Simulation summary

With r2SCAN+rVV10, we obtain for a substrate-free film of 10 cation layers cut parallel to (11-20) from a wurtzite-type AlN crystal (P63mc) (clean film held at -2% biaxial lattice strain) (remark: not checked against measurements) an average bond length of 3-fold coordinated surface N of 1.81 Å and a mean Bader charge q_B of μ_3-N at the surface of -2.35 e.
With r2SCAN+rVV10, we obtain for a substrate-free film of 10 cation layers cut parallel to (11-20) from a wurtzite-type GaN crystal (P63mc) (nothing adsorbed on either face) (remark: not checked against measurements) an average bond length of 3-fold coordinated surface N of 1.87 Å and a mean Bader charge q_B of μ_3-N at the surface of -1.53 e.